Calculated properties

Compound  Space group  observed  Method  Result
PtB  R-3m  PtB (P63/mmc): density = 17.253 g/cm³ (X-ray)  DFT-r2SCAN  crystallographic density D_x 14.69 g/cm^3; energy relative to the most stable decomposition products 13 meV atom⁻¹; cohesive energy E_c 6.14 eV atom⁻¹; density of states at the Fermi energy 0.19 per eV per atom
YMgOsH6  F-43m  -  DFT-r2SCAN  crystallographic density D_x 6.18 g/cm^3; energy relative to the most stable decomposition products 88 meV atom⁻¹; cohesive energy E_c 3.54 eV atom⁻¹; density of states at the Fermi energy 0.36 per eV per atom
Cs2RuONI5  Pnma  -  r2SCAN+rVV10  crystallographic density D_x 4.75 g/cm^3; energy relative to the most stable decomposition products 42 meV atom⁻¹; cohesive energy E_c 3.24 eV atom⁻¹
I-Cu2WS4  -  -  DFT-r2SCAN  crystallographic density D_x 4.68 g/cm^3; energy relative to the most stable decomposition products 2 meV atom⁻¹; cohesive energy E_c 4.49 eV atom⁻¹